{"compound": "gaseous MoI5⁺", "system": "triplet, rearranged, cation of: molybdenum pentaiodide", "method": "ωB97M-V//ωB97X-D3(BJ)", "remark": "the singlet is spin-contaminated, so the true gap is probably about twice this; a ground state's spin is unsure", "electronic energy of the singlet state with respect to the triplet state [eV]": 0.04}
{"compound": "indium antimonide", "space_group": "No. 216", "system": "In-site Fe at the (111) ISF, charge 0", "method": "r2SCAN", "Bader charge of Fe at the site nearest the fault plane [e]": 0.60, "shortest interatomic distance from Fe at the site adjacent to the fault plane (closest site) [Å]": 2.652, "iron Bader net charge away from the fault (bulk-like site) [e]": 0.60, "dNN(Fe) far from the fault [Å]": 2.65, "defect relaxation volume away from the fault, in the bulk-like region [Å3]": -16.7}
{"compound": "the gas-phase dissociation InMe2(OH2)⁺ → InMe2⁺ + H2O", "method": "ωB97M-V//ωB97X-D3(BJ)", "remark": "not checked against measurements", "D(0 K) [eV]": 0.98}
{"compound": "the intermediate in the aqueous cleavage of the Ge-Si bond of Ge(SiH3)(OH)2-SiH3 (a cluster model of SiGe) by two HF", "system": "3 further explicit waters, etchant at 1 mol/L, its parts already together, direct path with no adduct; at this point: with the bond broken and a new group on the center", "method": "B3LYP-D4/C-PCM", "Ge-Si bond distance (bond to the leaving group) [Å]": 4.194, "Ge-F bond length (entering group) [Å]": 1.785, "∠(new ligand–central atom–leaving group) [deg]": 124}
{"compound": "Si₀.₅Ge₀.₅(100) surface with OH bound to the Si atom and H to the Ge atom of each dimer, on alternating sides of the row", "system": "C atom (in C5H8O2; bonded to 3 H and C; one of 2 alike) of reacted acetylacetone (enol) (inserted into a surface Ge-Si bond), coverage 0.82 per nm²", "method": "PBEsol ΔSCF on r²SCAN+rVV10 geometries", "remark": "one random arrangement of the alloy; other products may be lower", "C 1s XPS binding energy referred to the vacuum level of the surface before adsorption and calibrated to a single measured peak [eV]": 288.85}
{"compound": "Cu₂O(100) slab with 5.6 bridge-bonded OH per nm² (native Cu oxide model)", "system": "reaction MoCp2H2 → MoH(C5H5)2* + H* (MoCp2H2 = bis(cyclopentadienyl)dihydridomolybdenum), 1.43 nm² cell, gas at 10 Pa", "method": "transition-state theory on r²SCAN+rVV10", "remark": "this method missed its lab check on sticking probabilities; a lower path may exist", "Arrhenius activation energy of the reaction from the adsorbed state at 250 °C [eV]": 1.58, "base-10 logarithm of the Arrhenius A factor for reaction from the adsorbed precursor state in s⁻¹ at 250 °C": 12.3, "log10 of the forward rate constant from the adsorbed state (s⁻¹) at 250 °C": -2.9, "log10 of the reverse rate constant in s⁻¹ at 250 °C": -0.7, "log10 of the site-normalised forward rate (s⁻¹) at 250 °C, reverse step neglected": -6.6}
{"compound": "cubic indium oxide", "system": "fluorine-magnesium pair (F_O–Mg_In), charge +1, spin 1/2, on the In site with 6 O at a mean 2.18 Å, about C1 symmetry, nucleus: O with 4 In at 2.14 to 2.30 Å, 2.7 Å from the atom with the most spin", "method": "HSE06", "net p-electron spin within the atom's projector augmented-wave sphere [electrons]": 0.076}
{"compound": "a-GaZnO (Ga:Zn = 1:2)", "system": "Zn atom (neighbours O at 1.88, 1.91 and 1.92 Å; nearest metal Zn at 2.79 Å; 2.1 Å from the defect) at an O vacancy (charge +1; the missing O was bonded to 1 Ga and 3 Zn; nearest metals Zn at 2.0 Å, Zn at 2.1 Å, Zn at 2.3 Å, Zn at 3.0 Å and Ga at 3.0 Å)", "method": "LAK on r²SCAN geometries", "remark": "a learned potential made the glass; this form is never the stable one in HSE06", "atomic s spin population ρs in the PAW sphere [electrons]": 0.009, "α minus β p-electron population in the atom's PAW sphere [electrons]": 0.027, "nd↑ − nd↓ in the atom's PAW sphere [electrons]": 0.023}